Task: estimate the Boltzmann equation in r2SCAN result for Sc2Ga3HO6F (P2/m) (temperature: 300).
Answer: r2SCAN BTE lattice thermal conductivity at 300 K, averaged over x, y and z 10.62 W m⁻¹ K⁻¹, worst-direction phonon thermal conductivity k_ph at 300 K (Boltzmann transport, r2SCAN) 3.50 W m⁻¹ K⁻¹, ratio of maximum to minimum directional lattice thermal conductivity at 300 K from the Boltzmann transport equation with the r2SCAN functional 5.80, average relative linewidth ⟨Γ/ω⟩ at 300 K from the r2SCAN phonon Boltzmann equation 1.42 % and relative coherence contribution to the lattice thermal conductivity at 300 K (BTE, r2SCAN) 3.11 %